Formula  Symmetry  System  Method  Energy difference ΔE with respect to the unstrained lattice [meV/atom]  Mean in-plane stress σ∥ (positive = tensile) [GPa]
Cu4Al  P213  (110)-plane biaxial strain: -1%  PET-OMAD-S (machine-learned potential)  1.669  -2.191